Cu in Fm3̄m, vacancy-mediated Ca diffusion, substituting for Cu, as a complex with a vacant Cu site by r²SCAN -> net Bader charge of the Ca atom in the transition state 1.23 e, local magnetic moment on Ca in the transition state 0 μ_B, saddle-point relaxation volume 12.1 Å^3, d_min(Ca-Cu) at the TS 2.60 Å
1H-WSe₂ monolayer, free-standing, with one top-side Se point vacancy and one Ca atom, landing site for approach from below by r²SCAN+rVV10 -> net Bader charge of Ca 1.46 e, μ_Ca (Hirshfeld) 0.00 μ_B, total spin moment M_tot 0.0 μ_B, distance of closest approach between Ca and Se atoms 2.69 Å, distance of closest approach between Ca and W atoms 3.51 Å
cubic Y₂O₃, complex formed by Ca at the Y position and H in an interstitial position, charge 0, on the Y site with 6 O at 2.28 Å, atom: Ca with 6 O at 2.28 to 2.45 Å, part of the defect by r²SCAN -> ground-state Bader charge of Ca 1.57 e
aluminum nitride AlN, complex formed by Ca at the Al position and O at the N position, charge 0, atom: Ca with 4 N at 2.18 to 2.92 Å and 1 O at 2.21 Å, part of the defect by r²SCAN -> ground-state Bader charge of Ca 1.41 e